{"formula": "In2Ga4PAs5", "sg": "Cm", "xc": "HSE06", "theoretical largest energy gap near the Fermi level [eV]": 1.073, "theoretical energy gap between occupied and unoccupied states [eV]": 1.073}
{"formula": "AgSn5Sb4", "sg": "I4/mmm", "xc": "HSE06", "remark": "doubtful: it includes the strain energy of another functional's geometry", "E_f [eV per atom]": 0.10}
{"formula": "Pd2AuSn", "sg": "P4/mmm", "case": "neutral antisite Au on the Pd sublattice, 32 atoms per supercell, pure elements as reference", "xc": "r2SCAN", "energy of formation [eV]": 0.85}
{"formula": "KAgCdSe2", "sg": "P-1", "case": "Li replacing Ag (site 2 of 2), 1-in-6 replacement", "xc": "HSE06", "remark": "doubtful: it includes the strain energy of another functional's geometry", "energy of substitution [eV]": -1.32}
{"formula": "BeZnS2", "sg": "I-42d", "case": "(110) slab, 5.4 Å slab", "xc": "HSE06", "specific surface energy [J m-2]": 0.58}
{"formula": "TiNbVIr", "sg": "F-43m", "case": "(110) slab, 8.7 Å slab", "xc": "HSE12s", "theoretical E_gap [eV]": 0.00}
{"formula": "Sc8C3Se3O", "sg": "R-3m", "case": "neutral O interstitial, 30-atom cell", "xc": "r2SCAN", "electronic DOS in a window of about ±0.4 eV centered on the Fermi energy [states/eV per atom]": 0.318}
{"formula": "Nb2Mo2Co3", "sg": "P3m1", "xc": "SOGGA", "remark": "doubtful", "electronic DOS in a window of about ±0.4 eV centered on the Fermi energy [states/eV per atom]": 1.014, "ΔE_mix vs. P6/mmm Mo4Co3 and P6/mmm Nb4Co3 [meV atom⁻¹]": -19.58}
{"formula": "Fe2Co", "sg": "I4/mmm", "case": "neutral Fe vacancy, 27-atom cell, Co-rich", "xc": "r2SCAN", "energy of formation [eV]": 2.55}
{"formula": "CrRh6Sn", "sg": "P4/mmm", "case": "Sb replacing Sn, 1-in-4 replacement", "xc": "r2SCAN", "cell length a [Å]": 3.848, "lattice parameter c [Å]": 7.710, "⟨d_NN⟩ (dopant site, 12-fold coordination) [Å]": 2.771, "ΔV/V (per-atom volumes) [%]": 0.050}
{"formula": "Mg2CdO3", "sg": "Cc", "case": "(010) surface, 15.1 Å film", "xc": "r2SCAN", "specific surface energy [J m-2]": 1.25}
{"formula": "Sc5ZrP6", "sg": "C2/m", "xc": "PBEsol", "lowest q = 0 optical phonon frequency ν_opt (minus sign if imaginary) [cm^-1]": 147.4}
{"formula": "ordered PuSe0.5S0.5", "sg": "P4/mmm", "xc": "r2SCAN", "electronic DOS in a window of about ±0.4 eV centered on the Fermi energy [states/eV per atom]": 1.182, "spin polarization around the Fermi energy [%]": 78.49, "maximum spin magnetic moment on a single atom [Bohr magnetons]": 5.156, "ΔE_mix vs. Fm-3m PuSe and Fm-3m PuS [meV atom⁻¹]": -3.546}
{"formula": "LaScAl4", "sg": "C2/m", "case": "neutral antisite Sc on the La sublattice, 36 atoms per supercell, pure elements as reference", "xc": "HSE06", "remark": "doubtful: it includes the strain energy of another functional's geometry", "energy of formation [eV]": 0.11}
{"formula": "Al2Se2Te", "sg": "I4_1md", "xc": "PET-OMAD-S+D3(BJ) (machine-learned potential)", "elastic modulus C44 [GPa]": 23.21, "Poisson's ratio (Voigt–Reuss–Hill average)": 0.215, "polycrystalline longitudinal sound velocity [km/s]": 3.455, "polycrystalline shear wave velocity [km/s]": 2.083, "elastic Debye temperature θ_D [K]": 230.9}
{"formula": "InAl5AsSb5", "sg": "P3m1", "case": "Cd replacing Al (site 1 of 5), 1-in-20 replacement", "xc": "r2SCAN", "remark": "doubtful", "net magnetic moment of the simulation cell (spin only) [Bohr magnetons]": 0.357, "maximum spin magnetic moment on a single atom [Bohr magnetons]": 0.048}